Computed values

ωB97M-V//ωB97X-D3(BJ) gives gaseous CH3CHNCHNCH(CH3)2 (remark: not checked against measurements) an adiabatic ionisation energy of 8.39 eV.